DFT results

Q: What does AM05 give for the point defect Ta_Zr in GaIn₂Zr (space group P4/mmm, no. 123) (sublattice concentration 1/8)?
A: The density of states within about 0.4 eV of the Fermi level is 0.436 states/eV per atom.

Q: What does HSE06 hybrid DFT give for the point defect V_Ni[0] in InNi₃Mg₂ (space group P6₃/mmc, no. 194) (relative to the pure elements, supercell of 36 atoms) (remark: doubtful: it includes the strain energy of another functional's geometry)?
A: The formation energy is 0.9 eV.

Task: estimate the PET-OMat-S (machine-learned potential) result for the (110) surface plane of RuMo₂V₃ (space group P4/mmm, no. 123) (4.3 Å thick film).
Answer: surface energy 2.6 J/m²

Task: estimate the r2SCAN meta-GGA result for the point defect V_Hg[0] (site 2 of 2) in Hg₂Cd₂MgS₅ (space group Imm2, no. 44) (cell size N_atoms = 30) (remark: doubtful: the moment doesn't fit the electron count, so bands are partly filled on this k-mesh).
Answer: net spin moment of the cell 1.61 μB and largest spin moment on one atom 0.207 μB

Q: What does GGA-PBEsol give for MgPb4S4Se (space group C2/m)?
A: The computed smallest direct gap is 0.828 eV.

Q: What does vdW-DF3-opt1 give for a neutral P interstitial in NaInP (space group C2/m) (36-atom cell, from the pure elements) (remark: doubtful: it includes the strain energy of another functional's geometry)?
A: The formation energy is 0.8 eV.

Task: estimate the HSE06 hybrid DFT result for InAl₃Ge₄O₁₄ (space group R3̄m, no. 166).
Answer: computed band gap 4.0 eV

Q: What does PBEsol+DMFT give for an atomically thin sheet of MnCrSe₄ (space group P2/m, no. 10) (2 layers thick)?
A: The largest lasting moment of a d shell in the paramagnet is 3.055 μB and the largest instantaneous moment of a d shell is 3.306 μB.

Task: estimate the DFT-LDA result for InBiTeS₂ (space group Pm, no. 6).
Answer: formation energy -0.4 eV per atom

Q: What does PET-OMat-S (machine-learned potential) give for the (11-20) surface of BaPt3 (space group R-3m) (4.5 Å film)?
A: The surface energy is 1.2 J/m².

Q: What does N12 give for a neutral Cu interstitial in SnSi7C2Ge6 (space group Imm2) (32-atom cell)?
A: The density of states within about 0.4 eV of the Fermi level is 0.203 states/eV per atom.

Q: What does GGA-PBEsol give for a neutral Li vacancy (next to 6 Cl) in Li4Cl3Br (space group Pm-3m) (32-atom cell)?
A: The mean outward shift of the defect site's first shell of neighbours is 0.100 Å and the largest shift of a host atom is 0.102 Å.

Q: What does PET-OMat-S (machine-learned potential) give for V4O9Br (space group P1) (far pair)?
A: The interaction energy of the pair (negative for attraction) is 0.816 eV.

Task: estimate the GGA-PBEsol result for a neutral Al vacancy (12-fold site) in FeAl2 (space group Fd-3m) (24-atom cell, Al-rich).
Answer: formation energy 2.1 eV

Q: What does PET-OMat-S (machine-learned potential) give for the point defect Ti_In in InCu₂TlCl₆ (space group R3̄, no. 148) (sublattice concentration 1/4)?
A: The substitution energy is -1.8 eV.

Q: What does GGA-PBEsol give for the (001) surface plane of ZnRh₂ (space group I4/mmm, no. 139) (10.9 Å thick film)?
A: The surface energy is 2.9 J/m².